Ag2Sb2Te3Se (space group I4/mmm) by SevenNet-l3i5 (machine-learned potential) -> Hill shear modulus 17.24 GPa, polycrystalline Young's modulus (Hill) 46.83 GPa, maximum zone-centre phonon frequency ω_max of the modelled cell 113.9 cm⁻¹, VRH Poisson's ratio 0.359, aggregate compressional wave velocity V_P 3.360 km s⁻¹, isotropic aggregate V_S 1.578 km s⁻¹
Ta4N4Se3S (space group I4mm) by PET-OMat-S (machine-learned potential) -> Hill shear modulus 73.36 GPa, polycrystalline Young's modulus (Hill) 193.3 GPa, maximum zone-centre phonon frequency ω_max of the modelled cell 706.4 cm⁻¹, enthalpy of mixing ΔH_mix from the P4/nmm end members TaNS and TaNSe 7.846 meV per atom, VRH Poisson's ratio 0.317, aggregate compressional wave velocity V_P 5.117 km s⁻¹
Cd2SbPS6 (space group Cm, #8) by PET-MAD-S 1.6+D3(BJ) (machine-learned potential) -> Hill shear modulus 16.90 GPa, polycrystalline Young's modulus (Hill) 42.83 GPa, VRH Poisson's ratio 0.267
AlGaSbBi (space group I212121, #24) by PET-OMat-S+D3(BJ) (machine-learned potential) -> Hill shear modulus 26.09 GPa, polycrystalline Young's modulus (Hill) 65.95 GPa, maximum zone-centre phonon frequency ω_max of the modelled cell 318.8 cm⁻¹, enthalpy of mixing ΔH_mix from the I-42d end members Ga2SbBi and Al2SbBi 3.481 meV per atom
MnBa2O3 (space group C2/c, #15) by PET-OMat-S (machine-learned potential) (remark: not the ground state) -> Hill shear modulus 30.35 GPa, polycrystalline Young's modulus (Hill) 78.72 GPa, VRH Poisson's ratio 0.297, aggregate compressional wave velocity V_P 4.364 km s⁻¹, isotropic aggregate V_S 2.346 km s⁻¹, elastic Debye temperature θ_D 292.5 K
Ti4N4SO (space group Cm) by SevenNet-0 (machine-learned potential) -> Hill shear modulus 19.40 GPa, polycrystalline Young's modulus (Hill) 50.49 GPa, maximum zone-centre phonon frequency ω_max of the modelled cell 747.5 cm⁻¹, VRH Poisson's ratio 0.301, aggregate compressional wave velocity V_P 4.890 km s⁻¹, isotropic aggregate V_S 2.608 km s⁻¹
CdLi5NaCl8 (space group Immm, #71) by SevenNet-0+D3(BJ) (machine-learned potential) -> Hill shear modulus 19.34 GPa, polycrystalline Young's modulus (Hill) 48.95 GPa, maximum zone-centre phonon frequency ω_max of the modelled cell 342.2 cm⁻¹, enthalpy of mixing ΔH_mix from the Fm-3m end members Na6CdCl8 and Li6CdCl8 9.735 meV per atom, VRH Poisson's ratio 0.265, aggregate compressional wave velocity V_P 4.726 km s⁻¹
In3GaSb3P (space group R3m) by PBEsol (remark: doubtful) -> Hill shear modulus 23.99 GPa, polycrystalline Young's modulus (Hill) 61.93 GPa, VRH Poisson's ratio 0.291, empirically predicted hardness H_V 3.623 GPa, aggregate compressional wave velocity V_P 3.844 km s⁻¹, isotropic aggregate V_S 2.089 km s⁻¹
Pt2GeSi (space group Pmma, #51) by PET-MAD-S 1.6 (machine-learned potential) -> Hill shear modulus 40.45 GPa, polycrystalline Young's modulus (Hill) 111.7 GPa, VRH Poisson's ratio 0.380, aggregate compressional wave velocity V_P 3.983 km s⁻¹, isotropic aggregate V_S 1.751 km s⁻¹, elastic Debye temperature θ_D 236.3 K
Hg2AsI (space group R3m, #160) by PET-OMAD-S (machine-learned potential) -> Hill shear modulus 6.51 GPa, polycrystalline Young's modulus (Hill) 18.12 GPa, elastic stiffness coefficient c11 57.17 GPa, elastic stiffness coefficient c12 35.27 GPa, elastic stiffness coefficient c13 11.08 GPa, elastic stiffness coefficient c33 36.62 GPa
Co4Ti4Sb3As (space group P-43m, #215) by MACE-MPA-0+D3(BJ) (machine-learned potential) -> Hill shear modulus 83.22 GPa, polycrystalline Young's modulus (Hill) 218.1 GPa, maximum zone-centre phonon frequency ω_max of the modelled cell 295.9 cm⁻¹, enthalpy of mixing ΔH_mix from the F-43m end members TiCoSb and TiCoAs 6.181 meV per atom, VRH Poisson's ratio 0.310, aggregate compressional wave velocity V_P 6.348 km s⁻¹
VAlC2 (space group P63mc, #186) by MACE-MPA-0 (machine-learned potential) -> Hill shear modulus 76.87 GPa, polycrystalline Young's modulus (Hill) 201.8 GPa, elastic stiffness coefficient c11 331.9 GPa, elastic stiffness coefficient c12 161.8 GPa, elastic stiffness coefficient c13 115.2 GPa, elastic stiffness coefficient c33 220.7 GPa
SnGeSi14 (space group R3, #146) by SevenNet-0 (machine-learned potential) -> Hill shear modulus 20.51 GPa, polycrystalline Young's modulus (Hill) 55.59 GPa, elastic stiffness coefficient c11 89.20 GPa, elastic stiffness coefficient c12 51.61 GPa, elastic stiffness coefficient c13 50.94 GPa, elastic stiffness coefficient c33 89.41 GPa
CrRbKF6 (space group F-43m, #216) by MACE-MPA-0 (machine-learned potential) -> Hill shear modulus 11.70 GPa, polycrystalline Young's modulus (Hill) 28.90 GPa, maximum zone-centre phonon frequency ω_max of the modelled cell 538.2 cm⁻¹, enthalpy of mixing ΔH_mix from the Fm-3m end members Rb2CrF6 and K2CrF6 3.162 meV per atom, VRH Poisson's ratio 0.235, aggregate compressional wave velocity V_P 3.442 km s⁻¹
Ni2PtFe (space group Pmmm, #47) by PET-OMat-S (machine-learned potential) -> Hill shear modulus 80.00 GPa, polycrystalline Young's modulus (Hill) 210.1 GPa, VRH Poisson's ratio 0.313, aggregate compressional wave velocity V_P 4.885 km s⁻¹, isotropic aggregate V_S 2.547 km s⁻¹, elastic Debye temperature θ_D 366.6 K
Al4SbAs3 (space group P-43m, #215) by PBE+D3(BJ) -> Hill shear modulus 37.64 GPa, polycrystalline Young's modulus (Hill) 95.32 GPa, maximum zone-centre phonon frequency ω_max of the modelled cell 392.3 cm⁻¹, enthalpy of mixing ΔH_mix from the F-43m end members AlAs and AlSb 26.83 meV per atom, VRH Poisson's ratio 0.266, empirically predicted hardness H_V 5.683 GPa
Zr4Se3S5 (space group P1, #1) by PET-MAD-S 1.6 (machine-learned potential) -> Hill shear modulus 34.96 GPa, polycrystalline Young's modulus (Hill) 91.64 GPa, maximum zone-centre phonon frequency ω_max of the modelled cell 378.3 cm⁻¹, enthalpy of mixing ΔH_mix from the P21/c end members ZrS2 and ZrSe2 14.81 meV per atom
Al5Cu3Ag2 (space group C2/m, #12) by PET-OMat-S (machine-learned potential) -> Hill shear modulus 39.04 GPa, polycrystalline Young's modulus (Hill) 103.1 GPa, VRH Poisson's ratio 0.320, aggregate compressional wave velocity V_P 5.045 km s⁻¹, isotropic aggregate V_S 2.595 km s⁻¹, elastic Debye temperature θ_D 347.0 K
In2SiGeO7 (space group Cm, #8) by PBEsol -> Hill shear modulus 51.96 GPa, polycrystalline Young's modulus (Hill) 137.9 GPa, maximum zone-centre phonon frequency ω_max of the modelled cell 1061 cm⁻¹, enthalpy of mixing ΔH_mix from the C2/m end members In2Si2O7 and In2Ge2O7 3.881 meV per atom, VRH Poisson's ratio 0.327, aggregate compressional wave velocity V_P 6.141 km s⁻¹
Pb7S6Se (space group C2/m, #12) by PBE -> Hill shear modulus 29.60 GPa, polycrystalline Young's modulus (Hill) 74.58 GPa, VRH Poisson's ratio 0.260, aggregate compressional wave velocity V_P 3.507 km s⁻¹, isotropic aggregate V_S 1.997 km s⁻¹
NbTiO4 (space group Imm2, #44) by MACE-MPA-0 (machine-learned potential) -> Hill shear modulus 17.79 GPa, polycrystalline Young's modulus (Hill) 49.84 GPa, VRH Poisson's ratio 0.401
In3AlGaSb5 (space group Cm, #8) by PET-OMAD-S (machine-learned potential) -> Hill shear modulus 22.74 GPa, polycrystalline Young's modulus (Hill) 58.50 GPa, maximum zone-centre phonon frequency ω_max of the modelled cell 298.3 cm⁻¹, enthalpy of mixing ΔH_mix from the Imm2 end members GaAl4Sb5 and GaIn4Sb5 1.848 meV per atom, VRH Poisson's ratio 0.286, empirically predicted hardness H_V 3.433 GPa
Ta12TiZr (space group R-3, #148) by EAM (force field) -> Hill shear modulus 63.30 GPa, polycrystalline Young's modulus (Hill) 169.7 GPa, elastic stiffness coefficient c11 271.9 GPa, elastic stiffness coefficient c12 135.0 GPa, elastic stiffness coefficient c13 123.8 GPa, elastic stiffness coefficient c33 287.4 GPa
SnSiGeN4 (space group Pm) by PBEsol -> Hill shear modulus 63.06 GPa, polycrystalline Young's modulus (Hill) 164.8 GPa, maximum zone-centre phonon frequency ω_max of the modelled cell 969.7 cm⁻¹, enthalpy of mixing ΔH_mix from the Pm end members SnGe2N4 and SnSi2N4 -18.16 meV per atom, VRH Poisson's ratio 0.307, empirically predicted hardness H_V 9.523 GPa